First-principles data

InGaZnO4 in the amorphous state, Zn atom (bonded to 4 O; 2.94 Å from the defect) at interstitial H (charge -1; as a hydroxyl; nearest metals Zn at 2.3 Å, Ga at 2.3 Å, Ga at 2.5 Å, Ga at 2.6 Å and Zn at 2.9 Å)
functional: r2SCAN
remark: not checked against measurements; a learned potential made the glass; it may ionize in a larger cell; metals trap two of the electrons, and in HSE06 such forms are almost never as stable as charge +1; without the cell's charged background, about 0.2 eV higher per unit of positive charge; with the core hole its sign may differ
Zn 1s binding energy shift without final-state effects, relative to the Zn average in the defect-free film: -0.59 eV
Zn 1s binding energy shift in the initial-state approximation, relative to the same atom without the defect: -0.09 eV